DFT results

Task: estimate the r2SCAN+rVV10 result for single P atom + free-standing monolayer h-BN with a 6-atom, one-ring pore and 6 rim atoms each terminated by one H (atom at the site where it lands).
Answer: distance from the sheet's mid-plane 1.94 Å, Bader charge of P 0.15 e, magnetic moment in the PAW sphere of P 0.40 μB, shortest distance from the guest P to the sheet's N 1.89 Å, shortest distance from the guest P to the sheet's B 1.98 Å and largest displacement of an atom of the sheet 0.69 Å